Simulation summary

[harmonic transition-state theory on rev-vdW-DF2] reaction Ti(N(CH3)2)3(Cp)* → Ti(N(CH3)2)2(Cp)* + N(CH3)2* on Si-terminated C54-TiSi2(111) precovered with 17.6 Ti per nm², 1.82 nm² cell (remark: this method missed its lab check on clean surfaces' barriers; the program warned about an electronic state; an adsorbed state may be short-lived; the surface itself rearranges; may be too fast, as any rise to the separated fragments isn't counted): log10 of the rate constant of the forward reaction in s⁻¹ at 200 °C = 6.7, log10 of the rate constant of the forward reaction in s⁻¹ at 300 °C = 7.7, log10 of the rate constant of the forward reaction in s⁻¹ at 400 °C = 8.4
[r²SCAN (VASP)] boron phosphide (BP) (space group F4̄3m), substitutional N solute on the P site at a coherent (111) twin boundary, a rotation twin, charge 0 (remark: not checked against measurements): segregation energy at the site closest to the fault plane (negative = bound) = 0.100 eV, ΔE_seg (most favorable site near the fault, negative = segregation favored) = 0.002 eV
[PBEsol] fluorite calcium fluoride, argon diffusing interstitially, path: the lowest for long-range travel, charge 0 (remark: not checked against measurements): lowest principal value of the elastic dipole difference, saddle point minus orientation-averaged ground state (positive = expansive) = -3.1 eV, intermediate principal component of the activation elastic dipole, saddle point minus orientation-averaged ground state (positive if it expands the crystal) = 1.8 eV, ΔP_max, largest principal elastic dipole of the transition state after subtracting the orientation-averaged ground-state dipole (positive for dilatation of the crystal) = 6.8 eV
[r²SCAN+rVV10] α-cristobalite SiO2(101) with 2.4 OSiMe3 and 2.4 OH per nm², N atom (in a molecule with no bond to the surface; bonded to 2 C and Hf; one of 4 alike) of intact adsorbed Hf(NEt2)4, coverage 0.61 per nm² (remark: one of several forms of this termination): length of the N–C bond = 1.46 Å, length of the N–Hf bond = 2.04 Å, Δz above the uppermost heavy atom of the adsorbate-free surface = 1.2 Å
[CCSD(T)//ωB97X-D3(BJ)] Si(NH₂)₃(OCH₃) + NH₃ → Si(NH₂)₄ + CH₃OH (gas-phase protonolysis): ΔrH(298 K) = 48.3 kJ/mol
[HSE06] BiSbTe₃ (space group P2/m), gallium replacing bismuth (Ga_Bi), an ordered alloy: minimum Ga–Te interatomic distance in charge state 0 = 2.67 Å, Ga dopant offset from the lattice site at q = 0 = 0.62 Å, minimum Ga–Te interatomic distance in charge state -2 = 3.02 Å, Ga dopant offset from the lattice site at q = -2 = 0.04 Å
[PBE0-D3(BJ)//ωB97X-D3(BJ)] the gas-phase dissociative ionization e⁻ + SePhCl → SePh + Cl⁺ + 2 e⁻ (remark: not checked against measurements): reaction threshold energy from thermochemistry at 0 K = 15.47 eV
[PBEsol on rescaled r²SCAN geometries] molybdenum (Mo) (space group Im3̄m), pair of substitutional Al and P atoms on the Mo sublattice, 108-site supercell, 4.47 Å apart, on lattice sites 4.46 Å apart, sharing 2 host neighbours (remark: the same calculation in r2SCAN missed its lab check on indium's pairs in Cu and Ag; may not be converged with the k-mesh): binding energy Eb (positive values indicate an attractive interaction) = 0.000 eV
[a mean-field microkinetic model on r²SCAN+rVV10//rev-vdW-DF2 (worse than guessing on published processes)] thermal ALD of CoAl on Al/Co-terminated CoAl(110) from Co(tmeda)Cl2, then Al(C2H5)3, doses: 10 Pa for 2 s then 100 Pa for 10 s, with 5 s purges, tmeda: tetramethylethylenediamine (remark: this model missed its lab check; the model has no sink for the precursor's carbon, so any that stays limits growth; the slab's lower magnetic state isn't used; no growth of CoAl, with solid C favoured; that may be false, as this functional puts deposition too far uphill): net growth per cycle (GPC) of Al at 100 °C = 0.00 atoms/nm², net growth per cycle (GPC) of Co at 100 °C = 0.00 atoms/nm²
[r2SCAN] AlTi₂C (space group P6₃/mmc), one Ar atom captured by the C monovacancy, Ar next to 6 Ti: net Bader charge of argon = -0.57 e, argon atomic volume V from Bader partitioning = 14.6 Å³
[r2SCAN] amorphous In-Ga-Zn-O (In:Ga:Zn = 2:3:1), O atom (bonded to 1 In, 1 Ga and 1 Zn; 3.26 Å from the defect) at interstitial H (charge +1; as a hydroxyl; nearest metals Ga at 2.5 Å, In at 2.7 Å, In at 2.9 Å, Zn at 3.1 Å and Ga at 3.1 Å) (remark: such values missed their lab check; a learned potential made the glass): ¹⁷O quadrupolar coupling constant C_Q = 4.46 MHz, quadrupolar asymmetry parameter ηQ = 0.41
[r2SCAN] substitutionally Ce-doped Zn₂SnO₄ (P₄₁₂₂) (12.5% of Zn sites, 3.1×10²¹ cm⁻³), periodic array of neutral dopants, site beside 4 O, at the undoped r2SCAN lattice, no spin-orbit coupling (remark: not checked against measurements): shift on doping of the fourth-lowest level into which the valence band edge splits (majority spin) = -0.045 eV, spectral weight of the fourth-lowest level into which the valence band edge splits (majority spin) = 11 %, shift on doping of the fifth-lowest level into which the valence band edge splits (majority spin) = 0.016 eV, spectral weight of the fifth-lowest level into which the valence band edge splits (majority spin) = 40 %